r²SCAN run on EuZnB5O10 (No. 14) finished: average net Bader charge per Eu atom = 2.20 e, average net Bader charge per Zn atom = 1.43 e, average net Bader charge per B atom = 2.43 e, average net Bader charge per O atom = -1.58 e
r²SCAN+rVV10 run on C6H2N3Cl3 (P21) finished: average net Bader charge per C atom = 0.15 e, average net Bader charge per H atom = 0.12 e, average net Bader charge per N atom = -0.17 e, average net Bader charge per Cl atom = -0.21 e
r²SCAN+rVV10 run on La8Te4SeS3 (R-3m) finished: average net Bader charge per La atom = 1.50 e, average net Bader charge per Te atom = -1.37 e, average net Bader charge per Se atom = -1.57 e, average net Bader charge per S atom = -1.65 e
r²SCAN run on SrHfF6 (No. 67) finished: average net Bader charge per Sr atom = 1.76 e, average net Bader charge per Hf atom = 2.93 e, average net Bader charge per F atom = -0.78 e
r²SCAN+rVV10 run on Ba2CaP2 (No. 14) finished: average net Bader charge per Ba atom = 1.31 e, average net Bader charge per Ca atom = 1.36 e, average net Bader charge per P atom = -1.99 e
r²SCAN run on YTi2Zn9 (No. 166) finished: average net Bader charge per Y atom = 1.62 e, average net Bader charge per Ti atom = 1.14 e, average net Bader charge per Zn atom = -0.43 e
r²SCAN run on Ti2VCo (Fm-3m) finished: average net Bader charge per Ti atom = 1.04 e, average net Bader charge per V atom = -0.23 e, average net Bader charge per Co atom = -1.86 e
r²SCAN+U run on Sr3MnSb2O9 (No. 164) finished: average net Bader charge per Sr atom = 1.65 e, average net Bader charge per Mn atom = 1.61 e, average net Bader charge per Sb atom = 3.05 e, average net Bader charge per O atom = -1.41 e
r²SCAN run on Sr6AgZn5 (No. 65) finished: average net Bader charge per Sr atom = 1.24 e, average net Bader charge per Ag atom = -1.33 e, average net Bader charge per Zn atom = -1.22 e
r²SCAN run on Ag6S2F3 (No. 2) finished: average net Bader charge per Ag atom = 0.59 e, average net Bader charge per S atom = -0.62 e, average net Bader charge per F atom = -0.76 e
r²SCAN run on Ca3Pt3Ga8 (No. 12) finished: average net Bader charge per Ca atom = 1.37 e, average net Bader charge per Pt atom = -1.47 e, average net Bader charge per Ga atom = 0.04 e
r²SCAN run on Zr2TiNi3PdAs4 (No. 6) finished: average net Bader charge per Zr atom = 1.65 e, average net Bader charge per Ti atom = 1.41 e, average net Bader charge per Ni atom = -0.15 e, average net Bader charge per Pd atom = -0.61 e, average net Bader charge per As atom = -0.91 e
r²SCAN run on Cu3Ag (No. 63) finished: average net Bader charge per Cu atom = 0.05 e, average net Bader charge per Ag atom = -0.14 e
r²SCAN+rVV10 run on BaAg2F5 (No. 12) finished: average net Bader charge per Ag atom = 1.01 e, average net Bader charge per Ba atom = 1.74 e, average net Bader charge per F atom = -0.75 e
r²SCAN+U+rVV10 run on SrCdMn2Cl8 (No. 10) finished: average net Bader charge per Sr atom = 1.62 e, average net Bader charge per Cd atom = 1.24 e, average net Bader charge per Mn atom = 1.48 e, average net Bader charge per Cl atom = -0.73 e
r²SCAN+rVV10 run on Tl3BiSc2Se6 (No. 12) finished: average net Bader charge per Tl atom = 0.57 e, average net Bader charge per Bi atom = 1.17 e, average net Bader charge per Sc atom = 1.80 e, average net Bader charge per Se atom = -1.08 e